Simulation summary

| crystal | space group | system | functional | remark | ΔEf [eV atom⁻¹] |
|---|---|---|---|---|---|
| La2SbO2 | No. 139 | - | SevenNet-l3i5 (machine-learned potential) | - | -2.73 |
| In5AlSb6 | No. 71 | - | PBEsol | doubtful: it includes the strain energy of another functional's geometry | 0.08 |
| Ta2Se3Te | No. 156 | - | PBE | doubtful: it includes the strain energy of another functional's geometry | -0.66 |
| Al3B5N8 | P3m1 | - | PET-OMat-S (machine-learned potential) | doubtful: it includes the strain energy of another functional's geometry | -0.58 |
| BiGaS3 | P21/m | - | PBEsol | - | -0.50 |
| NbMo3SSe7 | No. 156 | - | PET-MAD-S 1.6 (machine-learned potential) | doubtful: it includes the strain energy of another functional's geometry | -0.80 |
| ZrHfH4 | No. 12 | - | revPBE | doubtful: it includes the strain energy of another functional's geometry | -0.45 |
| Hf2SSe3 | - | sheet | SevenNet-0 (machine-learned potential) | - | -1.41 |
| Cd2ZnO3 | No. 187 | - | optB86b-vdW | - | -1.19 |
| GaAlN2 | No. 8 | - | LDA | doubtful: it includes the strain energy of another functional's geometry | -1.20 |
| HfPt2Se6 | C2/m | - | r2SCAN+D3(BJ)-ATM | doubtful: it includes the strain energy of another functional's geometry | -0.77 |
| GaNiO3 | No. 148 | - | PBEsol | not the ground state; doubtful: the run may have ended in a false, metastable or unconverged electronic or spin state | -1.32 |